molybdenum deposition via MoI4(g) → Mo(s) + 2 I2(g) by ωB97M(2) with measured sublimation enthalpies (remark: the same calculation in ωB97M-V missed its lab check) => ΔrH(298 K) 0.75 eV